DFT results

Task: estimate the r2SCAN+rVV10 with HSE06 band edges result for Pm-3m K3OI(110) on Pnma GeS(001).
Answer: ΔEv (K3OI relative to GeS) 1.07 eV and ΔEc (K3OI relative to GeS) 1.73 eV

Task: estimate the r2SCAN with HSE06 band edges result for Cu on InAlP2(001) (remark: this method failed a lab check: a barrier's change between two contacts on one III–V crystal; this method failed a lab check: a barrier's change between two nitrides or other such compounds on Si or Ge).
Answer: n-type SBH 1.10 eV and p-type SBH 1.13 eV

Q: What does HSE06 with spin-orbit coupling where it matters, at 300 K give for Zn3BeSe4 (space group P-43m, No. 215)?
A: The m*_DOS,e (HSE06) is 0.16 m_0.

Q: What does r2SCAN+rVV10 give for Im-3m Ta(110) on Pm-3m ZrRh3(100), fit 2?
A: The work of separation per unit area is 6.22 J/m2, the shortest interatomic distance across the interface is 2.52 Å and the Φ(Ta) − Φ(ZrRh3) is 0.134 eV.

Q: What does r2SCAN+rVV10 give for R-3c LaAlO3(01-12) on Pnma Sb2S3(100), fit 2?
A: The shortest interatomic distance across the interface is 2.05 Å.

Q: What does r2SCAN+rVV10 give for monoclinic HfTe3(001) on a fcc Rh(100) substrate, fit 3?
A: The work of separation per unit area is 2.35 J/m2, the shortest interatomic distance across the interface is 2.55 Å and the Φ(HfTe3) − Φ(Rh) is -0.313 eV.

Q: What does r2SCAN+rVV10 give for a bilayer with MoSSe on top of GeS?
A: The interlayer binding energy per unit area is 19.1 meV/Å², the interlayer spacing is 3.32 Å and the interfacial dipole is -0.0153 eV.

Task: estimate the r2SCAN+rVV10 with HSE06 band edges result for a cubic ZnS(110)/orthorhombic Cs2S3(010) heterostructure, fit 2.
Answer: ΔEv (ZnS relative to Cs2S3) -1.13 eV and ΔEc (ZnS relative to Cs2S3) -0.141 eV

Task: estimate the r2SCAN+rVV10 result for AlB2-type YSi2(11-20) on a SiO2(001) [I-42d] substrate.
Answer: shortest interatomic distance across the interface 1.70 Å

Q: What does r2SCAN+rVV10 give for cubic LaPb3(100) on a cubic PrB6(111) substrate, fit 2?
A: The work of separation per unit area is 1.39 J/m2, the shortest interatomic distance across the interface is 2.60 Å and the Φ(LaPb3) − Φ(PrB6) is -0.756 eV.

Q: What does HSE06 with r2SCAN's spin-orbit shift give for a bilayer with CF on top of BiClTe?
A: The calculated bandgap of BiClTe is 1.54 eV and the calculated bandgap of CF is 4.91 eV.

Q: What does r2SCAN meta-GGA give for Mg3Ga2Se6 (space group C2, No. 5)?
A: The modulus of rigidity (G) is 18 GPa and the Young's modulus E is 48 GPa.

Task: estimate the r2SCAN+rVV10 with HSE06 band edges result for R-3m TlSbTe2(0001) on Fm-3m BaF2(111).
Answer: ΔEv (TlSbTe2 relative to BaF2) 5.39 eV and ΔEc (TlSbTe2 relative to BaF2) -3.34 eV

Q: What does r2SCAN+rVV10 with HSE06 band edges give for an orthorhombic Mg2SiO4(101)/orthorhombic SrHfO3(010) heterostructure?
A: The ΔEv (Mg2SiO4 relative to SrHfO3) is -0.122 eV and the ΔEc (Mg2SiO4 relative to SrHfO3) is 0.917 eV.

Task: estimate the r2SCAN+rVV10 result for hexagonal NbSi2(10-11) on a fcc Cu(110) substrate, fit 4.
Answer: work of separation per unit area 3.34 J/m2, shortest interatomic distance across the interface 2.25 Å and Φ(NbSi2) − Φ(Cu) 0.480 eV

Q: What does r2SCAN+rVV10 give for cubic SnF3(100) on a rock-salt LiI(100) substrate?
A: The work of separation per unit area is 0.375 J/m2, the shortest interatomic distance across the interface is 1.86 Å and the interfacial dipole is 0.0792 eV.

Task: estimate the HSE06 + spin-orbit coupling result for the interface of Cd0.8125Zn0.1875Se with Cd0.5Mg0.5S0.5Se0.5, strained to InP (001).
Answer: ΔEc (Cd0.5Mg0.5S0.5Se0.5 relative to Cd0.8125Zn0.1875Se) 0.524 eV, ΔEv (Cd0.8125Zn0.1875Se relative to Cd0.5Mg0.5S0.5Se0.5) 0.671 eV, calculated bandgap of Cd0.8125Zn0.1875Se 1.46 eV and calculated bandgap of Cd0.5Mg0.5S0.5Se0.5 2.65 eV

Q: What does r2SCAN+rVV10 with HSE06 band edges give for a monoclinic TaAs2(20-1)/tetragonal Ga2AsP(100) [zincblende (110)] Schottky contact (remark: this method failed a lab check: a barrier's change between two metals on one substrate)?
A: The n-type SBH is 0.906 eV and the p-type SBH is 0.853 eV.

Q: What does r2SCAN+rVV10 give for hexagonal HfB2(0001) on a cubic ScPd3(111) substrate?
A: The work of separation per unit area is 4.61 J/m2, the shortest interatomic distance across the interface is 2.23 Å and the Φ(HfB2) − Φ(ScPd3) is 1.66 eV.

Q: What does r2SCAN+rVV10 give for hexagonal K3Sb(0001) on a hexagonal WSe2(0001) substrate?
A: The work of separation per unit area is 0.338 J/m2, the shortest interatomic distance across the interface is 3.16 Å and the interfacial dipole is -1.74 eV.

Q: What does r2SCAN meta-GGA give for Mn2Fe3Al3 (space group Immm, No. 71)?
A: The bulk modulus B0 is 118 GPa.

Task: estimate the r2SCAN+rVV10 result for hexagonal TiB2(10-11) on a hexagonal AuSn(10-11) substrate, fit 3.
Answer: shortest interatomic distance across the interface 2.13 Å

Task: estimate the r2SCAN+rVV10 result for monoclinic CoGe(100) on a fcc Cu(100) substrate, fit 2.
Answer: work of separation per unit area 3.01 J/m2, shortest interatomic distance across the interface 2.37 Å and Φ(CoGe) − Φ(Cu) 0.203 eV

Q: What does r2SCAN+rVV10 give for stannite Cu2HgSiTe4?
A: The calculated band-gap energy is 0.30 eV.

Q: What does r2SCAN+rVV10 give for orthorhombic TiGe2(001) on an orthorhombic FeP2(001) substrate, fit 3?
A: The shortest interatomic distance across the interface is 2.36 Å and the interfacial dipole is -0.889 eV.

Q: What does r2SCAN+rVV10 give for BL FeNiTe4 (remark: this method failed a lab check: work of separation)?
A: The separation energy per unit area is 0.492 J/m2.

Task: estimate the HSE06 + spin-orbit coupling result for the interface of CdSe with CdTe0.3125Se0.6875, strained to CdTe0.3125Se0.6875 (001).
Answer: ΔEc (CdTe0.3125Se0.6875 relative to CdSe) 0.136 eV, ΔEv (CdSe relative to CdTe0.3125Se0.6875) -0.288 eV, calculated bandgap of CdSe 1.30 eV and calculated bandgap of CdTe0.3125Se0.6875 1.14 eV

Task: estimate the r2SCAN+rVV10 result for tetragonal SrCu2O2(100) on a rhombohedral MgB9N(0001) substrate.
Answer: work of separation per unit area 1.34 J/m2, shortest interatomic distance across the interface 1.96 Å and interfacial dipole -0.321 eV

Q: What does r2SCAN+rVV10 give for hexagonal PtSn(10-11) on a trigonal HfTe2(0001) substrate?
A: The work of separation per unit area is 0.865 J/m2, the shortest interatomic distance across the interface is 2.56 Å and the Φ(PtSn) − Φ(HfTe2) is 0.0212 eV.

Q: What does r2SCAN+rVV10 give for rutile IrO2(101) on a hexagonal CdSe(10-10) substrate (remark: this method failed a lab check: work of separation)?
A: The work of separation per unit area is 1.01 J/m2.

Task: estimate the r2SCAN+rVV10 result for α-Ti3AlC2(0001) on a tetragonal Sr2TiO4(001) substrate (remark: this method failed a lab check: work of separation).
Answer: work of separation per unit area 1.83 J/m2

Task: estimate the r2SCAN+rVV10 result for BaCuScTe3 (space group Cmcm, No. 63).
Answer: work of adhesion to Ag(001) (r2SCAN+rVV10) 0.76 J/m2, excess energy per unit area of the interface with silver (001) at the r²SCAN+rVV10 level 1.02 J/m2 and wetting ratio Wad/2γ with Ag(001) (r²SCAN+rVV10) 0.30